DFT results

compound; symmetry; system; functional; result
Zr₄BN₃; Pm-3m, No. 221; -; PBEsol; N(E) within ~0.2 eV of E_F 0.314 states/eV per atom
1T-nickel ditelluride; P-3m1, No. 164; -; r²SCAN; "N(E) within ~0.2 eV of E_F 0.506 states/eV per atom; Fermi velocity averaged over the Fermi surface 5.723 10⁵ m/s"
Ti₄AlC₂Te; P-6m2, No. 187; -; OFR2; N(E) within ~0.2 eV of E_F 0.311 states/eV per atom
PdNiSn₂; P4mm, No. 99; under biaxial strain of +4.5% in the (001) plane; v2-sregTM; "N(E) within ~0.2 eV of E_F 0.458 states/eV per atom; Fermi velocity averaged over the Fermi surface 5.231 10⁵ m/s"
AuAg; I4₁/amd, No. 141; initial structure Fddd; BEEF-vdW; "N(E) within ~0.2 eV of E_F 0.267 states/eV per atom; Fermi velocity averaged over the Fermi surface 12.03 10⁵ m/s; Voigt–Reuss–Hill shear modulus 24.62 GPa; isotropic Young's modulus in the Voigt–Reuss–Hill (VRH) scheme 68.00 GPa; elastic stiffness constant C11 114.4 GPa; elastic stiffness constant C12 82.43 GPa"
V3Cr3Ge2; R32; -1.6% biaxial strain in the (0001) plane; PBEsol; "N(E) within ~0.2 eV of E_F 0.469 states/eV per atom; strain energy 8.686 meV atom⁻¹; mean in-plane normal stress in the tension-positive convention -7.327 GPa"
PdTiNi₂Ge₂; P-6m2, No. 187; -; PBEsol; N(E) within ~0.2 eV of E_F 0.748 states/eV per atom
L12 NbCo₃; -; uniaxially strained by -1.6% along [001]; LDA+SOC; "N(E) within ~0.2 eV of E_F 1.066 states/eV per atom; Fermi velocity averaged over the Fermi surface 2.525 10⁵ m/s"
Ni₃Co₃Ga₂; Pmmm, No. 47; -; r²SCAN; "N(E) within ~0.2 eV of E_F 0.644 states/eV per atom; electron spin polarization in an energy window around E_F -68.53 %; maximum local spin moment 1.822 μ_B"
NbIrCoCu; F-43m; -; PBEsol+SOC; N(E) within ~0.2 eV of E_F 0.368 states/eV per atom
Pd₃In; Pm-3m, No. 221; uniaxially strained by +0.8% along [111]; LDA; "N(E) within ~0.2 eV of E_F 0.853 states/eV per atom; Fermi velocity averaged over the Fermi surface 3.408 10⁵ m/s"
TiCo2NiAl2; Amm2; -; r²SCAN; N(E) within ~0.2 eV of E_F 0.668 states/eV per atom
Ti₂CuAl; P2₁/m, No. 11; uniaxially strained by -2.4% along [100]; r²SCAN; "N(E) within ~0.2 eV of E_F 0.685 states/eV per atom; strain energy 3.755 meV atom⁻¹; uniaxial stress (tension positive) -3.122 GPa"
dinickel boride; I4/mcm, No. 140; uniaxially strained by +0.5% along [001]; AM05; N(E) within ~0.2 eV of E_F 0.611 states/eV per atom
IrCoIn2; P4/mmm; -; rSCAN; "N(E) within ~0.2 eV of E_F 0.346 states/eV per atom; Fermi velocity averaged over the Fermi surface 5.423 10⁵ m/s; electron spin polarization in an energy window around E_F -15.26 %; maximum local spin moment 1.162 μ_B"
ReMo2Te6; C2/m; -; rev-vdW-DF2; N(E) within ~0.2 eV of E_F 0.600 states/eV per atom
Fe₄PtNi; Cmmm, No. 65; under biaxial strain of +1.6% in the (001) plane; MVS; "N(E) within ~0.2 eV of E_F 0.850 states/eV per atom; electron spin polarization in an energy window around E_F -68.27 %; maximum local spin moment 2.946 μ_B"
Mn₅Fe; Cmmm, No. 65; -; HSE12s; "N(E) within ~0.2 eV of E_F 0.347 states/eV per atom; electron spin polarization in an energy window around E_F -25.67 %; maximum local spin moment 4.504 μ_B"
V4AlSn; I422; -; PBEsol; "N(E) within ~0.2 eV of E_F 1.025 states/eV per atom; Voigt–Reuss–Hill shear modulus 30.93 GPa; isotropic Young's modulus in the Voigt–Reuss–Hill (VRH) scheme 86.53 GPa; elastic stiffness constant C11 179.2 GPa; elastic stiffness constant C12 139.7 GPa; elastic stiffness constant C13 90.89 GPa"
K₂BaIrO₅; Immm, No. 71; +1% biaxial strain parallel to (001), zero out-of-plane strain; PBEsol; "N(E) within ~0.2 eV of E_F 0.752 states/eV per atom; strain energy 2.011 meV atom⁻¹; mean in-plane normal stress in the tension-positive convention 2.298 GPa"
MnCuZn6; P4/mmm; +1% biaxial strain in the (001) plane; OFR2; "N(E) within ~0.2 eV of E_F 0.318 states/eV per atom; electron spin polarization in an energy window around E_F -22.94 %; maximum local spin moment 3.188 μ_B"
titanium monoboride; I4₁/amd, No. 141; -; r2SCAN+rVV10; N(E) within ~0.2 eV of E_F 0.470 states/eV per atom
BaCoRh₄P₂; Immm, No. 71; -; HSE06; N(E) within ~0.2 eV of E_F 0.249 states/eV per atom
Zr₃AlC; Pm-3m, No. 221; under biaxial strain of -0.5% in the (001) plane; LAK; N(E) within ~0.2 eV of E_F 0.402 states/eV per atom